Calculated properties

* amorphous SiO2 with 2.1 OSiMe3 and 2.1 OH per nm², C atom (in C2HF3O2; bonded to 2 O and C, and to C of the surface) of reacted CF3COOH (turned into C3H4F3O2 (with CH3 from the slab, on Si)), coverage 0.69 per nm²: r2SCAN ΔSCF on r2SCAN+rVV10 geometries (remark: its lab check passed, but had no case like this; one small patch, and a learned potential made the glass; the surface is metastable, as it has a lower form; other products may be lower) binding energy Eb of the carbon 1s level with respect to the vacuum level of the surface without adsorbates (calibrated to one measured line) 293.48 eV